Crystal & System & Method & Remark & Resistance-area product [fΩ m²] & ⟨R⟩, average electron reflection probability [%] & Landauer G/A [×10¹⁵ S/m²] \\
\hline
the fcc Ir(111) / 6.9 B atoms per nm² / fcc Ir(111) junction & listed from the bottom up, close-packed rows parallel, the two leads twinned & LAK + Landauer transport & the same calculation in r2SCAN missed its lab check on sharp joins of pure metals; an idealized interface & 0.843 & 61.1 & 0.7244 \\
the Σ13 (001) twist grain boundary in fcc Rh & - & LAK + Landauer transport & the same calculation in r2SCAN missed its lab check & 0.379 & 47.6 & 1.256 \\
(110)-oriented θ-CuAl$_2$ (Al-terminated)–B–θ-CuAl$_2$ (Al$_2$-terminated) sandwich with 8.2 interlayer atoms per nm² & lower layer first, close-packed rows parallel & r2SCAN + Landauer transport & this method missed its lab check on sharp joins of pure metals; an idealized interface; may not be converged; a lower structure may exist & 0.705 & 38.7 & 0.5489 \\
[1$\bar{2}$10] symmetric tilt grain boundary with boundary plane (20$\bar{2}$3) in hcp Re & - & PBEsol + spin-orbit coupling + Landauer transport & the same calculation in r2SCAN missed its lab check & 1.24 & 55.0 & 0.4425 \\